{"formula": "Pd3PtNi6", "sg": "Cm", "case": "Cm order with 36% unlike pairs", "xc": "HISS", "remark": "doubtful: it includes the strain energy of another functional's geometry", "energy relative to the Pm order with 54% unlike pairs [meV/atom]": -11.27}